{"compound": "Hf1 S5 Se1 Zr1", "space_group": "Pm, no. 6", "method": "HSE", "computed Eg [eV]": 1.65}
{"compound": "Hg1 Te3 Y4", "space_group": "Cmmm, no. 65", "method": "r2SCAN+rVV10", "photon-energy span of the hyperbolic band [eV]": 0.00, "CIELAB chroma": 6, "lightness in CIE L*a*b* colour space": 64, "CIE a*": 4, "CIELAB yellow-blue coordinate b*": 5, "lowest plasma energy Ep over electric-field directions [eV]": 2.35}
{"compound": "Al5 As3 S3", "space_group": "Pmm2, no. 25", "method": "r2SCAN+rVV10", "mean atomic volume [Å3/atom]": 22.6}
{"compound": "Cu1 Si3 Sr2", "space_group": "Fmmm, no. 69", "method": "phonons alone in r2SCAN, at 300 K", "conduction-electron mean free path at room temperature calculated with r2SCAN plus any correction for spin-orbit interaction [nm]": 18.6, "phonon contribution to the electrical resistivity at room temperature [uOhm cm]": 42.36}
{"compound": "Al2 Cu2 S3 Te1", "space_group": "C2, no. 5", "system": "(0 0 1) surface", "method": "r²SCAN", "specific surface energy [J m-2]": 0.45}
{"compound": "Cd4 Se3 Te1", "space_group": "Pmm2, no. 25", "method": "a model fitted to full electron-phonon transport (PBEsol, on bands fitted to HSE06's)", "peak n-type power factor (PF) [μW/(cm K²)]": 7.9}
{"compound": "LiMn3Br8", "space_group": "R-3m", "method": "Boltzmann equation in r2SCAN+rVV10", "relative coherence contribution to the lattice thermal conductivity at room temperature (dispersion-corrected r2SCAN) [%]": 18.07, "mean fractional phonon linewidth ⟨Γ/ω⟩ at room temperature from vdW-corrected r²SCAN [%]": 7.8}
{"compound": "α-PbO2-type GeO2", "space_group": "Pbcn", "method": "r2SCANh", "computed Eg [eV]": 3.94, "measured": "GeO2 (rutile, P42/mnm): optical gap 5.35 eV (direct-allowed transition)"}